First-principles data

Pca2₁ ZrO2 with Y on 12.5% and Mo on 6.25% of the cation sites, stress-free, one quasi-random Zr26Y4Mo2O64 cell, uniform polarization reversal with oxygen crossing the cation planes, through Pbcm / r²SCAN+rVV10 (remark: not checked against measurements) / transition-state energy for polarization switching, relative to the initial polar state: 149.9 meV per formula unit / E_reversed − E_initial (dopants fixed in place): 3.3 meV per formula unit / half the switched polarization along c: 71.0 μC/cm²
Be-alloyed rock-salt MgO containing 3 Be in place of Mg per 16 formula units, one quasi-random cell, stress-free, space group P1, pseudocubic axes a ≤ b ≤ c / PBEsol (remark: the same calculation in r2SCAN+rVV10 missed its lab check) / soft-mode frequency (E ∥ a): 333 cm⁻¹ / soft-mode frequency (E ∥ b): 391 cm⁻¹ / frequency of the c-polarised soft phonon: 421 cm⁻¹ / proportion of the ionic dielectric response along a arising from the soft phonon: 0.08 / soft-mode fraction of the ionic dielectric constant along b: 0.11 / fractional soft-mode contribution to ε_ion along c: 0.09
an isolated pair of neutral Ag atoms, lowest electronic state found, relative to the separate atoms / scalar-relativistic LDA (remark: not checked against measurements) / pair interaction energy at an interatomic distance of 2.4 Å: -2.269 eV
F on O's site in a stack of amorphous HfO2 between Ti3AlC(001) electrodes, 1.8 Å from the electrode's outer plane at interface 1, at a site bonded to 1 Al + 2 Hf, 7.2×10¹³ per cm² / r2SCAN (remark: one site in one model; includes a wider rearrangement of the stack; not checked against measurements) / formation energy at the metal gate Fermi level, chemical potentials from F2 and O2 molecules: 0.73 eV
amorphous Ru70Ta30 with an Ru vacancy, mean over sites / r2SCAN (remark: not checked against measurements; a learned potential made the glass; sites were chosen for an easy hop of the host's atom) / vacancy formation energy relative to bulk Ru: 1.84 eV
TiO2:Sc (rutile, 2 Sc_Ti + 1 V_O in 8 f.u.), lowest arrangement found, (001) film at +2% biaxial strain, space group Imm2, the ideal rutile cell's axes a ≤ b / PBEsol on r²SCAN+rVV10 geometries (remark: this method missed its lab check) / a-axis high-frequency permittivity ε∞: 5.66 / high-frequency dielectric constant along b: 5.66 / optical permittivity ε∞ along c: 6.42
H segregant at the N-terminated Mo(110)/WC-type TaN(0001) coincidence interface, one solute atom per 1.05 nm², matched at 15:14 surface cells, rotated by 0.4°, TaN strained by 1.4% and -0.7% / PBEsol (remark: the same calculation in r2SCAN missed its lab check; an idealized interface, with no sites tried inside the TaN; the fracture surfaces are metastable) / effect of solute on work of separation, per solute atom, Rice-Wang (positive = cohesion-enhancing, negative = embrittling), TaN-side fracture surface carrying the solute: -0.94 eV
amorphous InGaZnO4 (cooled at 3 K/ps), In atom (bonded to 5 O; 2.48 Å from the defect) at interstitial H (charge +1; as a hydroxyl; nearest metals Zn at 2.4 Å, Zn at 2.4 Å, In at 2.5 Å, Ga at 2.6 Å and Ga at 2.9 Å) / HSE06 on r²SCAN geometries (remark: such values missed their lab check, which had only other elements; a learned potential made the glass; includes a lasting rearrangement of the glass) / nuclear quadrupole interaction constant C_Q(¹¹⁵In): 244 MHz
a-InGaZnO (In:Ga:Zn = 1:3:6), O atom (neighbours Ga at 1.79 Å (which has 4 O), Zn at 1.96 Å (3 O), In at 2.14 Å (5 O); 2.43 Å from the defect) at interstitial H (charge -1; as H on metal; nearest metals Zn at 1.7 Å, In at 1.8 Å, In at 2.7 Å, Zn at 3.3 Å and In at 3.4 Å) / LAK ΔSCF on r²SCAN geometries (remark: not checked against measurements; a learned potential made the glass; usually not the lowest form at this charge; without the cell's charged background, about 0.2 eV higher per unit of positive charge) / ΔEB(O 1s) with respect to the pristine-film O average: -0.30 eV
bare Cu(111) surface, reaction MoO2Cl2 → MoO2Cl* + Cl*, 0.88 nm² cell, gas at 10 Pa / transition-state theory on rev-vdW-DF2//r²SCAN+rVV10 (remark: this method missed its lab check on sticking probabilities; the product can fall back, so it assumes a further step that takes 1 s) / log10 of the net turnover frequency in s⁻¹ at 150 °C, neglecting competing reactions: 0.9 / log10 of the net turnover frequency in s⁻¹ at 250 °C, neglecting competing reactions: -1.8 / log10 of the net turnover frequency in s⁻¹ at 350 °C, neglecting competing reactions: -3.6 / log10 of the net turnover frequency in s⁻¹ at 450 °C, neglecting competing reactions: -4.8
HfZrO4 (Pc), Mg on Hf's site next to N on O's site, an ordered alloy, in its lowest form at each charge / HSE06 (remark: not checked against measurements) / ΔE^f (q = +3, EF = Ev, hydrostatic, ΔV/V0 = -1.5%): 140 meV / ΔE^f (q = +3, EF = Ev, hydrostatic, ΔV/V0 = +1.5%): -161 meV / formation enthalpy change of the defect in charge state +3 with -2% equibiaxial strain in the (001) plane, Fermi energy at the valence-band edge: 179 meV / formation enthalpy change of the defect in charge state +3 with +2% equibiaxial strain in the (001) plane, Fermi energy at the valence-band edge: -274 meV / strain-induced shift in formation energy for charge state q = +3 with EF at the valence band maximum, uniaxial stress along [100], ε = -1%: 63 meV / strain-induced shift in formation energy for charge state q = +3 with EF at the valence band maximum, uniaxial stress along [100], ε = +1%: -66 meV
interstitial hydrogen near the interface between Si3N4 and Si(001), 0.5 Å into the Si from interface 1, bonded to 1 N at charge +1, bonded to 1 Si at charge -1 / HSE06 (remark: one site in one model; one charge is only metastable; the H stays a proton, with its electrons on the stack's own atoms; its depth differs with its charge; this method missed its lab check; includes rebonding) / defect level for the vertical transition from charge 0 to +1, measured from the silicon valence band edge: 0.21 eV / E(q = +1, geometry of q = 0) − E(q = +1, relaxed geometry): 0.98 eV / configuration coordinate displacement ΔQ for the +1/0 transition: 8.5 amu^½ Å